Computed values

- defect complex V_O + 2 H near the heterointerface of an amorphous SiO<sub>2</sub> film on amorphous InGaZnO<sub>4</sub>, a-SiO<sub>2</sub> side of interface 1, d = 5.6 Å: HSE06 hybrid DFT (remark: one site in one model; the passivant doesn't stay bonded at the defect; includes a wider rearrangement of the stack; an unsure charge correction; not checked against measurements) binding energy (positive if bound) relative to 2 separate atoms of interstitial H 4.1 Å into the amorphous SiO2 (Fermi level at the VBM of amorphous InGaZnO4) 1.55 eV, binding energy (positive if bound) relative to 2 separate atoms of interstitial H 4.1 Å into the amorphous SiO2 (Fermi level at the CBM of amorphous InGaZnO4) 1.55 eV
- dissociative attachment process e + TiH<sub>3</sub>Cl → H + TiH<sub>2</sub>Cl⁻ in the gas phase: B2GP-PLYP-D3(BJ)//ωB97X-D3(BJ) (remark: not checked against measurements) thermochemical threshold energy at 0 K 0.78 eV
- diamond cubic Si (space group Fd-3m), Sn on Si's site next to interstitial Fe, charge +1, spin 3/2, about C2v symmetry, nucleus: Si with 4 Si at 2.35 to 2.39 Å and 1 Fe at 2.79 Å, 2.79 Å from the atom with the most spin: DD-PBE0 on HSE06 geometries (remark: the isotropic part lacks core polarization) isotropic ²⁹Si hyperfine coupling a -4.27 MHz, axial ²⁹Si hyperfine coupling b (A∥ = a + 2b) 0.82 MHz
- short-circuited metal-insulator-metal stack (metal: Pt(110), insulator: wurtzite AlN(0001)), 8 cation planes thick, fcc Pt strained to fit the film, abrupt single-domain model, at the interface that the polarization points away from: r2SCAN+rVV10 (remark: not checked against measurements; an electrode reconstructed) distance from the film's outermost cations to the electrode's first plane 2.45 Å, buckling of the electrode's first plane 0.29 Å, Bader charge of the nearer half of the electrode 1.44 e/nm², mean Bader charge of the film's outermost N -1.97 e, greatest height of the film's N beyond its outermost cations 0.54 Å
- O-vacancy defect in an a-In-Ga-O film composition of In:Ga = 2:1 (atomic), 180-atom cell, configuration 6: HSE06 hybrid DFT (remark: a learned potential made the glass; not checked against measurements; corrected for the glass's own relaxation) long-range migration barrier from the deepest site (charge +2) 1.64 eV
- C (space group Fd-3m), B on C's site, neutral, 1 unpaired electron: DFT (PBEsol) (remark: its small supercell probably lowers the symmetry; rough, as its electronic state depends on the k-points) distance from B to C (the 2 nearest C) 1.57 Å, distance from B to C (the 3rd nearest C) 1.60 Å, distance from B to C (the 4th nearest C) 1.60 Å
- amorphous form of InGaZnO<sub>4</sub>, O atom (bonded to 2 In, 1 Ga and 1 Zn; 3.11 Å from the defect) at an O vacancy (charge 0; the missing O was bonded to 2 In and 2 Zn; nearest metals In at 1.7 Å, Zn at 1.8 Å, In at 2.4 Å, Ga at 3.0 Å and Zn at 3.5 Å): LAK on r2SCAN geometries (remark: such values missed their lab check; a learned potential made the glass; includes a lasting rearrangement of the glass) quadrupole coupling C_Q of ¹⁷O 3.05 MHz
- bare Cu(110), etch step CH3Cl(g) → CH3 (on 2 Cu) + Cl (on 2 Cu) (CH3Cl breaking its C-Cl bond), 1.08 nm² cell: transition-state theory on rev-vdW-DF2//r2SCAN+rVV10 (remark: not checked against measurements; a structure isn't fully relaxed) log10 of the rate of crossing the barrier in s⁻¹ (from the gas at 1 Torr, per free site, 25 °C) -2.1, log10 of the rate of crossing the barrier in s⁻¹ (from the gas at 1 Torr, per free site, 250 °C) -0.1, log10 of the rate of crossing the barrier in s⁻¹ (from the gas at 1 Torr, per free site, 600 °C) 1.3, log10 of the rate constant of crossing the barrier in s⁻¹ (from the adsorbed state, 25 °C) 1.7, log10 of the rate constant of crossing the barrier in s⁻¹ (from the adsorbed state, 250 °C) 6.4, log10 of the rate constant of crossing the barrier in s⁻¹ (from the adsorbed state, 600 °C) 8.9
- gas-phase dissociative electron attachment e⁻ + HfCl3(StBu) → HfCl3⁻ + StBu: PBE0-D3(BJ)//ωB97X-D3(BJ) (remark: not checked against measurements) thermochemical threshold energy at 0 K 2.73 eV
- one Y adatom on freestanding monolayer h-BN with a ring vacancy of six atoms, landing site, 66 atoms in the sheet supercell: HSE06+rVV10 on r2SCAN+rVV10 geometries highest filled level relative to the vacuum (on the atom's side) -5.82 eV, lowest empty level relative to the vacuum (on the atom's side) -3.31 eV
- Lu4Ni13C4 (space group Cmmm), r2SCAN structure, axes c < a < b: r2SCAN meta-GGA ballistic conductance per area (across the (001) plane) 0.265 ×10¹⁵ S/m², ballistic conductance per area (across the (100) plane) 0.282 ×10¹⁵ S/m², ballistic conductance per area (across the (010) plane) 0.303 ×10¹⁵ S/m², ballistic conductance per area (across the (110) plane) 0.316 ×10¹⁵ S/m², ballistic conductance per area (across the (101) plane) 0.271 ×10¹⁵ S/m², ballistic conductance per area (across the (011) plane) 0.282 ×10¹⁵ S/m²
- the gas-phase dissociation TiCl3 → TiCl2 + Cl: ωB97M-V//ωB97X-D3(BJ) (remark: not checked against measurements) bond dissociation energy at 0 K 4.39 eV
- 4H-SiC, vacancy on the Si sublattice paired with F substituting for C, 4H stacking, Q = +1 e, electron spin 1, lattice positions Si (hexagonal) and C (quasi-cubic), symmetry ≈ Cs: DD-PBE0 on HSE06 geometries (remark: such values missed their lab check; not corrected for spin contamination; values under 150 MHz may be the supercell's) zero-field splitting D (spin-spin part only) 1844 MHz, size of the zero-field splitting E (spin-spin part only) 32 MHz
- P2 adsorbed on Si-terminated IrSi(011) (axes b < a < c): rev-vdW-DF2 shortest bond from adsorbate P to surface Ir 2.35 Å, shortest bond from adsorbate P to surface Si 2.77 Å, P-P bond length within the adsorbate 2.31 Å
- formation of NH<sub>2</sub>* and HBr* from NH<sub>3</sub>* and Br* on the silicon-terminated TiSi(210) surface (indexed with b < c < a): harmonic transition-state theory on RPBE//rev-vdW-DF2 log10 of the forward rate constant in s⁻¹ (200 °C, per site at unit coverages) -6.7, log10 of the forward rate constant in s⁻¹ (300 °C, per site at unit coverages) -3.5, log10 of the forward rate constant in s⁻¹ (400 °C, per site at unit coverages) -1.3, log10 of the backward rate constant in s⁻¹ (300 °C, per site at unit coverages) 9.9
- aqueous conversion of [NbO(C6H5O2)(OH)2(H2O)] (octahedral, singlet, ligand bound by 1 phenolic O and 1 phenolic OH, protonated at coordinated phenolic O) to [Nb(C6H4O2)(OH)3(H2O)] (octahedral, singlet, ligand bound by 2 phenolic O), balanced by liquid water; ligand, in any protonation state: catecholate: ωB97M-V/SMD//B3LYP-D4 with 12 explicit outer waters and a learned potential's vibrations (remark: not checked against measurements; unsure by about 10 kJ/mol) standard Gibbs energy change at 25 °C 6.0 kJ/mol
- In-Zn-O in the amorphous phase (In:Zn at. ratio 1:2), O atom (bonded to 2 In and 2 Zn; to 2 In and 1 Zn without the defect; 2.53 Å from the defect) at interstitial H (charge -1; as a hydroxyl; nearest metals Zn at 2.5 Å, Zn at 2.5 Å, Zn at 2.6 Å, Zn at 2.6 Å and In at 2.7 Å): HSE06 on r2SCAN geometries (remark: such values missed their lab check; a learned potential made the glass; it may ionize in a larger cell; metals trap two of the electrons, and in HSE06 such forms are almost never as stable as charge +1) quadrupole coupling C_Q of ¹⁷O 2.99 MHz
- reaction Fe(OH)(g) + e⁻ → Fe⁻(g) + OH(g): ωB97M-V//ωB97X-D3(BJ) (remark: not checked against measurements; unsure, as CCSD(T) disagrees; a ground state's spin is unsure) thermochemical threshold energy at 0 K 3.12 eV
- SiMe2Cl2 adsorbed on fluorinated monoclinic HfO2(-111), with 18.3 F per nm², coverage 0.76 per nm², intact: rev-vdW-DF2//r2SCAN+rVV10 (remark: not checked against measurements; the surface is metastable, as it has a lower form) adsorption energy (negative if bound) -0.44 eV
- cubic Rh (space group #225), vacancy-trapped helium, He adjacent to 12 Rh: r2SCAN+rVV10 on rescaled r2SCAN geometries (remark: not checked against measurements) binding energy of interstitial He to the vacancy (positive if they attract, without zero-point energy) 3.67 eV, binding energy of interstitial He to the vacancy (positive if they attract, with zero-point energy from r2SCAN) 3.68 eV
- bare (0001)-oriented β-Si<sub>3</sub>N<sub>4</sub> surface, Cl atom (bonded to Si) of intact adsorbed SiCl4, coverage = 0.67/nm2: r2SCAN+rVV10 (remark: the surface is metastable, as it has a lower form; at best metastable, as a reacted form is lower) bond length Cl-Si 2.09 Å, height above the adsorbate-free surface's top heavy atom 3.5 Å
- NiF + O⁻ channel of DEA to gaseous NiOF: B2GP-PLYP-D3(BJ)//ωB97X-D3(BJ) (remark: not checked against measurements) thermochemical threshold energy at 0 K 2.56 eV
- sapphire (Al<sub>2</sub>O<sub>3</sub>), F substituting for O paired with F substituting for O, global-minimum configuration found for each charge state: HSE06 hybrid DFT (remark: the pair may not be bound; not checked against measurements) change in formation energy at a hydrostatic volume change of -1.5% (charge +2, Fermi level at the valence band top) 103 meV, change in formation energy at a hydrostatic volume change of +1.5% (charge +2, Fermi level at the valence band top) -104 meV, change in formation energy at -2% biaxial strain in the (001) plane (charge +2, Fermi level at the valence band top) 295 meV, change in formation energy at +2% biaxial strain in the (001) plane (charge +2, Fermi level at the valence band top) 109 meV, change in formation energy at -1% strain under uniaxial stress along [100] in the most favourable orientation (charge +2, Fermi level at the valence band top) 31 meV, change in formation energy at +1% strain under uniaxial stress along [100] in the most favourable orientation (charge +2, Fermi level at the valence band top) 8 meV
- the gas-phase reaction Hf(CH3)2Cp2 + SiH3OH → Hf(OSiH3)(CH3)Cp2 + CH4, second reactant: a molecular model of a lone silanol, in its smallest model; surface modeled: silica: ωB97X-D3(BJ) reaction entropy at 298 K and 1 bar -21.6 J/(mol K), zero-point contribution to the reaction enthalpy 2.7 kJ/mol